When Cl at the Σ11 (113)[1-10] symmetric tilt grain boundary in fcc Ir (substituting for Ir, 8.16 solute atoms per nm²) is calculated with r2SCAN meta-GGA (remark: the solute changed the boundary's structure; the solute may have parted the grains), the min. Cl-Ir interatomic distance, d$_{min}$ is 2.30 Å, the shortest Cl–Cl interatomic distance is 2.72 Å, the net atomic charge of the Cl solute from Bader analysis is -0.34 e and the normal expansion relative to the clean grain boundary is 1.67 Å.